Calculated properties

* LaIrGe2, (001) film, about 9 Å thick, with Cu for the outermost Ir: r2SCAN meta-GGA electronic density of states near the Fermi level (within about 0.2 eV) 0.476 states/eV per atom
* tetragonal NbCrN(101) slab [#129], 11.1 Å thin film: DFT (PBEsol) electronic density of states near the Fermi level (within about 0.2 eV) 0.590 states/eV per atom
* hexagonal Ni3Sn [#194]: HSE06 hybrid DFT electronic density of states near the Fermi level (within about 0.2 eV) 0.339 states/eV per atom
* ZrTiAg, (100)-oriented film, thickness: approx. 9 Å: DFT-LDA electronic density of states near the Fermi level (within about 0.2 eV) 1.233 states/eV per atom
* orthorhombic TiV3(010) slab [#63], 8.6 Å thin film: DFT-LDA electronic density of states near the Fermi level (within about 0.2 eV) 1.629 states/eV per atom
* hexagonal Zr6GeSb2(10-10) slab [#189], 6.5 Å thin film: DFT (PBEsol) electronic density of states near the Fermi level (within about 0.2 eV) 1.079 states/eV per atom
* monoclinic Ba2In3Bi2 [#12]: optB88-vdW electronic density of states near the Fermi level (within about 0.2 eV) 0.445 states/eV per atom
* trigonal NiSiP2 [#156]: TASK electronic density of states near the Fermi level (within about 0.2 eV) 0.345 states/eV per atom, average vF 5.897 10⁵ m/s
* tetragonal PdAuSn(110) slab [#107], 7.5 Å thin film: r2SCAN meta-GGA electronic density of states near the Fermi level (within about 0.2 eV) 0.407 states/eV per atom
* trigonal Ag2Al7(11-20) slab [#162], 10.2 Å thin film: DFT (PBEsol) electronic density of states near the Fermi level (within about 0.2 eV) 0.338 states/eV per atom
* RhPd2Cu5 [I4/mmm], (100) surface, 3.8 Å film: DFT (PBEsol) electronic density of states near the Fermi level (within about 0.2 eV) 0.905 states/eV per atom
* rhombohedral CaYSeS [#160]: HSE06 hybrid DFT electronic density of states near the Fermi level (within about 0.2 eV) 0.308 states/eV per atom, average vF 7.017 10⁵ m/s
* tetragonal NbAlC(110) slab [#129], 8.9 Å thin film: r2SCAN+rVV10 electronic density of states near the Fermi level (within about 0.2 eV) 0.493 states/eV per atom
* Mg2Rh [Cmcm], (001) surface, 13.4 Å film: HSE06 hybrid DFT electronic density of states near the Fermi level (within about 0.2 eV) 0.281 states/eV per atom
* trigonal Cu3In2(0001) slab [#164], 5.4 Å thin film: DFT (PBEsol) (remark: doubtful) electronic density of states near the Fermi level (within about 0.2 eV) 0.433 states/eV per atom
* tetragonal RhPt2(001) slab [#141], 17.4 Å thin film: DFT-LDA electronic density of states near the Fermi level (within about 0.2 eV) 1.845 states/eV per atom
* hexagonal ordered Ta0.5Nb1.5CN(11-20) slab [#187], 6.0 Å thin film: r2SCAN+SOC electronic density of states near the Fermi level (within about 0.2 eV) 0.516 states/eV per atom
* hexagonal MgLaCu2 [#194]: DFT (PBEsol) electronic density of states near the Fermi level (within about 0.2 eV) 0.801 states/eV per atom
* Ta2Nb5, (0001)-oriented film, approx. thickness: 13 Å, orientation: {111} (parent cubic basis): HISS electronic density of states near the Fermi level (within about 0.2 eV) 0.994 states/eV per atom
* orthorhombic Ca2LaIr(010) slab [#62], 9.6 Å thin film: SCAN+rVV10 electronic density of states near the Fermi level (within about 0.2 eV) 0.905 states/eV per atom
* tetragonal Ti2Si [#140]: r2SCAN meta-GGA electronic density of states near the Fermi level (within about 0.2 eV) 0.446 states/eV per atom
* rhombohedral Sc4Ir2Si [#166]: DFT (PBEsol) electronic density of states near the Fermi level (within about 0.2 eV) 0.485 states/eV per atom, modulus of rigidity (Hill average) 39.66 GPa, Hill-averaged Young's modulus 107.7 GPa, C11 173.7 GPa, C12 118.7 GPa, C13 94.48 GPa
* tetragonal Sr2PdGa10(101) slab [#139], 4.3 Å thin film: r2SCAN+rVV10 electronic density of states near the Fermi level (within about 0.2 eV) 0.457 states/eV per atom
* tetragonal TaWAu(100) slab [#129], 8.2 Å thin film: DFT (PBEsol) electronic density of states near the Fermi level (within about 0.2 eV) 0.745 states/eV per atom
* tetragonal ScRu4Sn6(100) slab [#121], 10.2 Å thin film: r2SCAN meta-GGA electronic density of states near the Fermi level (within about 0.2 eV) 0.570 states/eV per atom
* orthorhombic CaCoGa4(001) slab [#51], 13.5 Å thin film: DFT (PBEsol) electronic density of states near the Fermi level (within about 0.2 eV) 0.490 states/eV per atom
* tetragonal Au5Zn4Al(110) slab [#123], 6.7 Å thin film: HISS (remark: doubtful) electronic density of states near the Fermi level (within about 0.2 eV) 0.259 states/eV per atom
* YPt2Ga, (10-10) film, about 11 Å thick (on the ordered crystal's own axes): WC electronic density of states near the Fermi level (within about 0.2 eV) 0.477 states/eV per atom
* CaMg2Y3 [P4/mmm], (110) surface, 10.6 Å film: r2SCAN meta-GGA electronic density of states near the Fermi level (within about 0.2 eV) 1.297 states/eV per atom
* orthorhombic LaPdIn4(110) slab [#63], 13.2 Å thin film: DFT (PBEsol) electronic density of states near the Fermi level (within about 0.2 eV) 0.432 states/eV per atom
* HfB12 [Fm-3m], (001) surface, 3.7 Å film: r2SCAN+rVV10 electronic density of states near the Fermi level (within about 0.2 eV) 0.437 states/eV per atom
* bcc sodium(111) slab, 19.3 Å thin film: HSE06 hybrid DFT (remark: doubtful) electronic density of states near the Fermi level (within about 0.2 eV) 0.522 states/eV per atom